Simulation summary

Sr2Pt4Ga3Sn (space group P-4m2), neutral Pt vacancy (site 1 of 3), 30-atom cell, from the pure elements; MACE-MPA-0 (machine-learned potential); formation energy: 1.31 eV
ZnRhRuV (space group F-43m); MACE-MPA-0 (machine-learned potential); lowest q = 0 optical phonon frequency ν_opt (minus sign if imaginary): 160.1 cm^-1
Mg2ScTiRh2Pt2 (space group P-42m); AM05 (remark: doubtful: it includes the strain energy of another functional's geometry); ΔEf: -0.80 eV atom⁻¹
Sn2BaRb2Se4 (space group C2/m), antimony replacing selenium (Sb_Se) (6-fold site), 1 in 12; WC (remark: doubtful: it includes the strain energy of another functional's geometry); substitutional energy: 1.92 eV